Computed values

low-density a-InGaZnO4 (ρ = 4.75 g/cm³), Ga atom (bonded to 4 O; 3.44 Å from the defect) at interstitial H (charge +1; as a hydroxyl; nearest metals Zn at 2.5 Å, In at 2.6 Å, Ga at 2.6 Å, Zn at 2.6 Å and Zn at 2.8 Å)
functional: r²SCAN
remark: such values missed their lab check; a learned potential made the glass; includes a lasting rearrangement of the glass
⁷¹Ga quadrupolar coupling constant C_Q: 20.1 MHz
asymmetry ηQ of the quadrupole coupling tensor: 0.76